Simulation summary

At the dielectric-dependent r²SCAN hybrid on r²SCAN geometries level, Sn_In at the P core of the 90° Shockley partial dislocation in indium phosphide (InP) (F-43m) (Burgers vector 1/6⟨112⟩, line along ⟨110⟩, glide plane (111), core structure: glide set, with the double-period reconstruction, one defect per 16.7 Å of line) (remark: the same calculation in r2SCAN missed its lab check in Si; only the best place tried, as it's hardly bound or is repelled; includes the potential of a charged line, which depends on the cell) shows a binding energy to the dislocation (positive if they attract, charge +1) of -0.02 eV.
According to DD-PBE0 on HSE06 geometries, a nearest-neighbor Ge_{La}–Y_{La} pair in A-lanthanum oxide (charge 0, spin 1/2, about Cs symmetry, nucleus: La with 7 O at 2.38 to 2.78 Å, 3.93 Å from the atom with the most spin, mean of 2 alike) (remark: this charge is never the stable one) has a net spin on the atom (in its Voronoi cell) of 0.005 electrons.
At the HSE06 level, oxygen-vacancy–hydrogen complex near the interface of an amorphous HfO2 film on amorphous InGaZnO4 (2.0 Å into the amorphous InGaZnO4 from interface 2) (remark: one site in one model; a nearby site is lower; a lower state of another sort isn't counted; a lower structure may be missing; the passivant doesn't stay bonded at the defect; includes a wider rearrangement of the stack; its depth differs with its charge; not checked against measurements) shows a binding energy (positive if bound) relative to interstitial H 5.8 Å into the amorphous InGaZnO4 (Fermi level at the VBM of amorphous InGaZnO4) of -0.34 eV, a binding energy (positive if bound) relative to interstitial H 5.8 Å into the amorphous InGaZnO4 (Fermi level at mid-gap of amorphous InGaZnO4) of -0.34 eV and a binding energy (positive if bound) relative to interstitial H 5.8 Å into the amorphous InGaZnO4 (Fermi level at the CBM of amorphous InGaZnO4) of -0.34 eV.
According to r2SCAN, niobium trialuminide (NbAl3) (I4/mmm) (D022 structure, in uniaxial strain normal to (100), lateral lattice held) (remark: past the first instability in r2SCAN) has a stiffness of the softest long-wavelength acoustic wave (at 18% tensile strain) of 10.1 GPa and a stiffness of the softest long-wavelength acoustic wave (at 21% tensile strain) of -7.4 GPa.
According to r2SCAN, the 12 Ga atoms in amorphous In-Ga-Zn-O (In:Ga:Zn = 2:1:3) (defect-free, quenched sample 7) (remark: not checked against measurements; a learned potential made the glass) has a standard deviation over atoms of the initial-state Ga 1s shift of 0.19 eV, a lowest initial-state Ga 1s binding-energy shift (relative to their mean) of -0.27 eV and a highest initial-state Ga 1s binding-energy shift (relative to their mean) of 0.32 eV.
According to optB86b-vdW, antiparallel (AP) GaSe-type AlS bilayer, stacked AbbA CbbC from bottom to top (sites lettered from the bottom, anions in capitals) (remark: not checked against measurements) has an energy relative to AbbA BaaB stacking of 1.44 meV per unit cell, an interlayer spacing between the facing atomic planes of 3.179 Å, an interlayer shear mode of rigid layers of 19.7 cm-1 and an interlayer breathing mode of rigid layers of 39.4 cm-1.
At the rev-vdW-DF2 level, the reaction MoH2Cp2* → MoH2(cyclo[CCHCHCHCH])(Cp)* + H* on Si-terminated tetragonal MoSi2(112) precovered with 3.0 (Cp) per nm² (1.65 nm² cell) (remark: the search may have missed a lower arrangement of the layer) shows a C-H distance in the transition state (breaking bond) of 1.26 Å, a magnitude of the transition state's imaginary frequency (rigid slab) of 155 cm-1, a net Bader charge on the adsorbate in the transition state of 0.08 e and a zero-point correction to the forward barrier of -0.10 eV.
According to harmonic transition-state theory on optB88-vdW//rev-vdW-DF2, the reaction Al(N(CH3)2)2(dmap)* → Al(N(CH3)2)2* + dmap* on Al-terminated Ni2Al3(10-11) (dmap: 1-dimethylamino-2-propoxide) (remark: the same calculation in rev-vdW-DF2 missed its lab check on barriers; the barrier may be too low, as DFT didn't follow the whole path) has a log10 of the forward rate constant in s⁻¹ (200 °C) of 7.0, a log10 of the forward rate constant in s⁻¹ (300 °C) of 8.1, a log10 of the forward rate constant in s⁻¹ (400 °C) of 8.9, a log10 of the backward rate constant in s⁻¹ (300 °C, per site at unit coverages) of 7.9 and a log10 of the reaction probability per collision from the gas (300 °C) of 0.0.
At the r²SCAN+rVV10//rev-vdW-DF2 level, the reaction AlH3(N(CH3)3)* → AlH3* + N(CH3)3* on Al-terminated θ-CuAl2(001) precovered with 2.2 hfac per nm² (1.83 nm² cell, hfac: hexafluoroacetylacetonate) (remark: the same calculation in rev-vdW-DF2 missed its lab check on clean surfaces' barriers; the surface itself rearranges; the layer rearranges into a lower form than its reference; the layer has a lower arrangement that the search missed; counts from the reactant's rearranged layer; the search may have missed a lower arrangement of the layer; no saddle, and the path may rise further) shows an energy of the proposed path's top above the adsorbed reactant of 1.11 eV.
According to HSE06 ΔSCF on r²SCAN geometries, a Ga atom (with a share of the trapped electrons; neighbours O at 1.90, 1.91 and 1.97 Å; nearest metal In at 2.93 Å; 3.04 Å from the defect) at interstitial H (charge -1; as a hydroxyl; nearest metals Ga at 2.4 Å, In at 2.7 Å, Ga at 3.0 Å, Ga at 3.3 Å and Ga at 3.4 Å) in amorphous In-Ga-Zn-O (In:Ga:Zn = 1:4:1) (remark: not checked against measurements; a learned potential made the glass; metals trap two of the electrons, and in HSE06 such forms are almost never as stable as charge +1; includes a lasting rearrangement of the glass; without the cell's charged background, about 0.2 eV higher per unit of positive charge) has a core-level Ga 2p binding-energy shift (relative to its element's mean in the defect-free film) of -0.30 eV.
At the ωB97M-V/C-PCM//B3LYP-D4 level, the aqueous oxidation of the Si-Sb bond of Si(OH)3-SbH2 (a cluster model of antimony-doped silicon) by H2O2 (3 further explicit waters, etchant at 1 mol/L, multistep oxidation) (remark: this method missed its lab check) shows a Gibbs energy of the reactant complex relative to the separated reactants (25 °C) of 19.0 kJ/mol, a Gibbs energy of the intermediate relative to the separated reactants (adduct, 25 °C) of 71.8 kJ/mol, a Gibbs energy of the second transition state relative to the separated reactants (Sb-O forms, Si-Sb breaks, O-O breaks and H transfer, 25 °C) of 97.8 kJ/mol and a Gibbs energy of the product complex relative to the separated reactants (25 °C) of -413.4 kJ/mol.
According to ωB97X-D3(BJ), the reactant complex of the gas-phase protolysis WH2Cp2 + HBr → WHCp2Br + H2 (singlet) has a W-H distance (bond that the reaction breaks) of 1.71 Å, a W-H Mayer bond order (bond that the reaction breaks) of 0.84, a H-Br distance (bond that the reaction breaks) of 1.47 Å, a H-Br Mayer bond order (bond that the reaction breaks) of 0.83, a W-Br distance (bond that the reaction forms) of 4.04 Å and a W-Br Mayer bond order (bond that the reaction forms) of 0.06.
At the r²SCAN+rVV10 level, the reaction Al-O-H* + Sn(NMe2)4 → Al-O-Sn(NMe2)3* + HNMe2 (next cycle's ligand exchange; following O-H* + AlMe3 → O-AlMe2* + CH4 and then O-AlMe2* + H2O → O-AlMe(OH)* + CH4 and then O-AlMe(OH)* + H2O → O-Al(OH)2* + CH4; the grafted Al is bonded to one O and one OH of the surface) on (101)-oriented alpha-cristobalite SiO2 with a silanol number of 4.9 OH/nm2 (all single silanols) (1.63 nm² cell) (remark: the starting surface has a lower form) shows a H-N distance at the transition state (a bond that the reaction forms) of 1.34 Å, a Sn-O distance at the transition state (a bond that the reaction forms) of 2.30 Å, a O-H distance at the transition state (a bond that the reaction breaks) of 1.19 Å, a Sn-N distance at the transition state (a bond that the reaction breaks) of 2.15 Å and a lower bound on the transition state's imaginary frequency of 914 cm-1.
According to r²SCAN+rVV10 on rev-vdW-DF2 geometries, an ordered monolayer of the amine C8H19N (R-NH2 → RNH2*, R = octyl) on pristine (111) facet of Ni (3.85 molecules per nm², 1 per cell) (remark: not checked against measurements; uncertain by about 0.2 μB) has a change in the ferromagnetic slab's spin moment on coating of -0.3 μB per molecule.
According to LAK on r²SCAN geometries, an O atom (bonded to 1 In and 2 Ga; 2.81 Å from the defect) at an O vacancy (charge +2; the missing O was bonded to 2 In and 1 Ga; nearest metals In at 2.2 Å, In at 2.3 Å, Ga at 2.8 Å, Ga at 3.3 Å and Ga at 3.5 Å) in amorphous In-Ga oxide (In:Ga = 1:2) (remark: such values missed their lab check; a learned potential made the glass; includes a lasting rearrangement of the glass) has a quadrupole coupling C_Q of ¹⁷O of 5.57 MHz.
According to rev-vdW-DF2//r²SCAN+rVV10, the removal of one surface atom as SiI(g) on H-terminated Si(110) (one H per top Si atom) with 0.8 H per nm² replaced by I (1.25 nm² cell) (remark: not checked against measurements; an upper bound) has a removal energy (at the easiest site found, with any ligands taken from the surface) of 5.23 eV.
At the r2SCAN level, a nearest-neighbor S_{O}–V_{O} pair in monoclinic gallium oxide (on the O site with 3 Ga neighbours at a mean 1.91 Å and the O site with 3 Ga neighbours at a mean 1.87 Å, net spin 1 μB at charge +1 and 0 μB at charge 0, in a metastable form at charge +1) (remark: one charge is never the lowest (negative U); such values missed their lab check) shows a relaxation energy (charge +1, from the geometry of charge 0) of 0.93 eV, a Huang Rhys factor (charge +1, from the geometry of charge 0) of 33, an effective phonon energy (charge +1, along the +1/0 configuration coordinate) of 22 meV, a relaxation energy (charge 0, from the geometry of charge +1) of 1.15 eV, a Huang Rhys factor (charge 0, from the geometry of charge +1) of 34 and an effective phonon energy (charge 0, along the +1/0 configuration coordinate) of 28 meV.
At the r2SCAN level, a nearest-neighbor Mg_{Ga}–V_{As} pair in zincblende gallium arsenide (charge -2) shows a Bader charge of Ga (one atom 2.3 Å from the defect's centre) of 0.09 e, a Bader charge of Ga (one atom 2.6 Å from the defect's centre) of 0.40 e, a Bader charge of Ga (one atom 2.7 Å from the defect's centre) of 0.39 e, a Bader charge of As (mean over 3 atoms 3.2 Å from the defect's centre) of -0.89 e, a Bader charge of As (mean over 2 atoms 3.8 Å from the defect's centre) of -0.66 e and a Bader charge of As (one atom 4.0 Å from the defect's centre) of -0.67 e.
At the optB88-vdW//rev-vdW-DF2 level, the reaction SiH3N(CH3)2* → SiH2N(CH3)2* + H* on Si-terminated NbSi2(10-12) precovered with 3.9 N(CH3)2 per nm² (1.53 nm² cell) (remark: the same calculation in rev-vdW-DF2 missed its lab check on clean surfaces' barriers; an adsorbed state may be short-lived; the layer rearranges into a higher form than its reference, and a lower one may exist; getting through the layer probably has a higher barrier; no saddle, as the path falls straight to the products) shows an energy of the proposed path's top above the adsorbed reactant of 0.19 eV.
At the r²SCAN+rVV10 level, (Zn, Sn)-codoped w-GaN with Zn on 8.33% and Sn on 8.33% of cation sites (stress-free, one quasi-random Ga40Zn4Sn4N48 cell, lowest unconstrained path found for polarization reversal in 48 formula units) shows a volume per cation site (at the transition state) of 23.86 Å³, a c/a ratio (at the transition state) of 1.640 and a calculated band gap (at the transition state) of 1.34 eV.
According to rev-vdW-DF2, substitutional F at the S site in a freestanding 2H-WS2 monolayer under a tensile biaxial strain of 2% (remark: such values missed their lab check) has a transition level above valence band (+1/0) of 0.69 eV, a transition level below conduction band (+1/0) of 0.76 eV, a transition level relative to the vacuum level (+1/0) of -5.17 eV, a transition level above valence band (0/-1) of 1.66 eV, a transition level below conduction band (0/-1) of -0.21 eV and a transition level relative to the vacuum level (0/-1) of -4.20 eV.
According to LDA, N,H-codoped polar orthorhombic HfO2 (Pca2_1) with N on 3.12% and H on 3.12% of the anion sites (stress-free, Hf32O60N2H2 cell, uniform polarization reversal through the tetragonal structure) (remark: the same calculation in r2SCAN+rVV10 missed its lab check; real films switch at far lower fields) has an intrinsic coercive field from the path's steepest slope (forward) of 17.0 MV/cm and an intrinsic coercive field from the path's steepest slope (backward) of 14.1 MV/cm.
According to r²SCAN+rVV10 with HSE06 band edges, Cd_{Ge} in orthorhombic germanium selenide (remark: a charge may not be stable) has a transition level above valence band (0/-1) of 1.04 eV, a transition level below conduction band (0/-1) of 0.32 eV, a transition level above valence band (-1/-2) of 1.17 eV and a transition level below conduction band (-1/-2) of 0.19 eV.
At the RPBE//r²SCAN+rVV10 level, the reaction YCl3* + pyridine(g) → YCl3(py)* (py = pyridine) at a top Y atom (originally bonded to 5 O) on bare bixbyite Y2O3(111) (1.94 nm² cell) (remark: not checked against measurements; a state may be metastable) shows a reaction energy of the ligand's uptake of -0.12 eV.